Calculated properties

Ta substituted at the Zr position in non-crystalline Cu50Zr50, site average / PBEsol on r2SCAN geometries (remark: the same calculation in r2SCAN missed its lab check; a learned potential made the glass; only 1 site gave a value; sites were chosen for an easy hop of the host's atom) / activation energy of the vacancy hop relative to that of Zr itself (difference in barriers minus vacancy binding): 0.72 eV
Mg on Zr's site in amorphous Cu50Zr50, mean over sites / RPBE on r2SCAN geometries (remark: the same calculation in r2SCAN missed its lab check; a learned potential made the glass; only 1 site gave a value; sites were chosen for an easy hop of the host's atom) / activation energy of the vacancy hop relative to that of Zr itself (difference in barriers minus vacancy binding): 0.07 eV